According to PBEsol ΔSCF on r2SCAN+rVV10 geometries, a surface Al atom (bonded to 3 O, and to F of the adsorbate; 0.3 Å above the adsorbate-free surface's top heavy atom) beside intact adsorbed ClF3 on clean α-Al<sub>2</sub>O<sub>3</sub>(0001) (coverage 0.73 per nm²) (remark: its lab check passed, but had no case like this; at best metastable, as a reacted form is lower) has an aluminum 2p3/2 core-electron binding energy shift (ΔCEBE) from the same level in the substrate of 0.11 eV.